Calculated properties

Task: estimate the r2SCAN result for BiCmV$_{6}$O$_{18}$ (No. 1) (remark: the magnetic order is undecided).
Answer: max. atomic moment 6.46 Bohr magnetons, magnetic polarization J 0.20 T and energy by which FM order is favored over the best competing order 0.0 meV per magnetic atom

Q: What does r2SCAN+U give for O$_{20}$TiV$_{19}$ (No. 79)?
A: The max. atomic moment is 2.21 Bohr magnetons and the magnetic polarization J is 0.03 T.

Task: estimate the r2SCAN result for BaMn3O4 (Cccm).
Answer: max. atomic moment 3.20 Bohr magnetons, magnetic polarization J 0.00 T and Fermi-level spin polarization magnitude 0.00 %

Task: estimate the r2SCAN+rVV10 result for BiLa$_{3}$N (No. 63).
Answer: max. atomic moment 0.09 Bohr magnetons, magnetic polarization J 0.00 T and Fermi-level spin polarization magnitude 0.00 %

Q: What does r2SCAN give for Fe$_{5}$Si$_{3}$ (No. 193)?
A: The max. atomic moment is 2.46 Bohr magnetons, the magnetic polarization J is 0.00 T, the Fermi-level spin polarization magnitude is 0.00 % and the energy by which FM order is favored over the best competing order is -11 meV per magnetic atom.
Measurements on Fe5Si3 (P63/mcm) find an ordered moment of 1.05 μB (D8_8 (Mn5Si3 type), for Fe, 0 K, 4d site) and a saturation magnetisation of 0.75 T.

Q: What does r2SCAN+rVV10 give for Ge$_{3}$Ni$_{11}$S$_{2}$ (No. 139) (remark: the magnetic order is undecided)?
A: The max. atomic moment is 0.24 Bohr magnetons, the magnetic polarization J is 0.00 T, the Fermi-level spin polarization magnitude is 0.00 % and the energy by which FM order is favored over the best competing order is -1.5 meV per magnetic atom.

Q: What does r2SCAN0 give for BaClF$_{15}$Pd$_{7}$ (No. 146) (remark: the magnetic order is undecided)?
A: The max. atomic moment is 1.54 Bohr magnetons, the magnetic polarization J is 0.07 T and the energy by which FM order is favored over the best competing order is -35 meV per magnetic atom.

Task: estimate the r2SCAN+rVV10 result for Ba4Se3 (R-3m) (remark: the magnetic order is undecided).
Answer: max. atomic moment 0.06 Bohr magnetons, magnetic polarization J 0.01 T and Fermi-level spin polarization magnitude 1 %